Calculated properties

DFT (PBEsol) gives HfMo4O16Zr [Pm] a direction-averaged hole mass mh (harmonic mean) of 2.800 m₀ and a mixing energy relative to ZrMo2O8 and HfMo2O8 in the Pmn21 structure of 0.006 meV per atom.
SCAN+rVV10 predicts that HfS5Se3Sn3 [Pm] (remark: doubtful) has a direction-averaged hole mass mh (harmonic mean) of 0.433 m₀.
r2SCAN meta-GGA predicts that GaAl4N5 [I-4] (remark: doubtful) has a direction-averaged hole mass mh (harmonic mean) of 0.643 m₀.
r2SCAN meta-GGA predicts that TlSbTeO6 [P312] has a direction-averaged hole mass mh (harmonic mean) of 0.805 m₀.
DFT (PBEsol) predicts that HfMg4O12Ti2Zr [R3] has a direction-averaged hole mass mh (harmonic mean) of 3.529 m₀ and a mixing energy relative to Mg2ZrTiO6 and Mg2HfTiO6 in the R3 structure of 0.557 meV per atom.
r2SCAN meta-GGA gives Pb6S2Se3Te [Cm] (remark: doubtful) a direction-averaged hole mass mh (harmonic mean) of 0.144 m₀.
r2SCAN+rVV10 gives Bi2GeS2Te2 [R3m] a direction-averaged hole mass mh (harmonic mean) of 0.818 m₀.
r2SCAN meta-GGA predicts that Br6Li2Re [P-31m] (remark: not the ground state; doubtful) has a direction-averaged hole mass mh (harmonic mean) of 1.456 m₀.
PBEsol+D3 predicts that B12PSb [R3m] has a direction-averaged hole mass mh (harmonic mean) of 0.658 m₀.
optB88-vdW gives BaLaNO [Pca21] a direction-averaged hole mass mh (harmonic mean) of 1.646 m₀.
rev-vdW-DF2 gives Ac2SiI2 [C2/m] (remark: doubtful) a direction-averaged hole mass mh (harmonic mean) of 0.390 m₀.
AM05 predicts that Cs4O4Rh [C2/m] (remark: doubtful) has a direction-averaged hole mass mh (harmonic mean) of 2.608 m₀.
r2SCAN+D3(BJ) predicts that an atomically thin sheet of Ga3In3Se4Te2 [Cm] (2 layers) has a direction-averaged hole mass mh (harmonic mean) of 2.346 m₀.
DFT (PBEsol) predicts that Al3B3N3P2Sb [P31m] has a direction-averaged hole mass mh (harmonic mean) of 0.462 m₀ and a mixing energy relative to AlBNP and AlBNSb in the P3m1 structure of -4.381 meV per atom.
PBEsol+D3(BJ) gives magnesium orthogermanate [R-3] (remark: doubtful) a direction-averaged hole mass mh (harmonic mean) of 3.528 m₀.
DFT (PBEsol) gives AgAu3O6 [P1] a direction-averaged hole mass mh (harmonic mean) of 2.226 m₀ and a mixing energy relative to Ag2O3 and Au2O3 in the Fdd2 structure of -10.09 meV per atom.
rVV10 gives an atomically thin sheet of Br6MnV2 [C2/m] (2 layers) (remark: not the ground state; doubtful) a direction-averaged hole mass mh (harmonic mean) of 4.743 m₀.
DFT-LDA gives an atomically thin sheet of AgCrFO3 [C2/m] (1 layer) a direction-averaged hole mass mh (harmonic mean) of 2.676 m₀.
TM predicts that Ba2SrCaTe4 [P2/m] has a direction-averaged hole mass mh (harmonic mean) of 0.404 m₀.
HSE06+D3 predicts that Ba2I2S [C2/m] has a direction-averaged hole mass mh (harmonic mean) of 0.922 m₀.
DFT (PBEsol) gives BaLi4O4Sr [C2/m] (remark: doubtful) a direction-averaged hole mass mh (harmonic mean) of 1.458 m₀, a polycrystalline shear modulus in the Voigt-Reuss-Hill approximation of 26.38 GPa, a Hill-averaged Young's modulus of 69.43 GPa, an isotropic Poisson ratio (VRH) of 0.316, an isotropic aggregate VP of 4.873 km/s and a vt (polycrystal) of 2.527 km/s.
r2SCAN meta-GGA gives Br6SnZr [R-3] a direction-averaged hole mass mh (harmonic mean) of 1.289 m₀.
r2SCAN+rVV10 predicts that InS4Tl5 [C2/m] has a direction-averaged hole mass mh (harmonic mean) of 0.587 m₀.
rev-vdW-DF2 gives In2S3Te2 [C2/m] (remark: doubtful: the gap is so narrow that the bands may be inverted) a direction-averaged hole mass mh (harmonic mean) of 0.225 m₀.
LAK gives CsH6KPd [F-43m] (remark: doubtful) a direction-averaged hole mass mh (harmonic mean) of 2.292 m₀.
DFT-LDA predicts that Ag2GeHgS4 [I-4] (remark: doubtful) has a direction-averaged hole mass mh (harmonic mean) of 0.773 m₀.
r2SCAN meta-GGA predicts that ordered In0.2Al0.8P [I-4] has a direction-averaged hole mass mh (harmonic mean) of 0.342 m₀.
r2SCAN meta-GGA predicts that Pb8S8SeSn2Te [Amm2] has a direction-averaged hole mass mh (harmonic mean) of 0.238 m₀.
DFT (PBEsol) predicts that CaPb4Se3Te2 [Cm] (remark: doubtful) has a direction-averaged hole mass mh (harmonic mean) of 0.226 m₀.
r2SCAN+D3(BJ)-ATM predicts that MgSeTe7Zn7 [Pmm2] has a direction-averaged hole mass mh (harmonic mean) of 0.254 m₀ and a mixing energy relative to Mg8SeTe7 and Zn8SeTe7 in the Pmm2 structure of -7.904 meV per atom.
r2SCAN+D3(BJ)-ATM gives MgCdZn2Te4 [R3m] a direction-averaged hole mass mh (harmonic mean) of 0.303 m₀.
LDA+U gives Ta2Co2AlSb [I-42d] a direction-averaged hole mass mh (harmonic mean) of 0.492 m₀.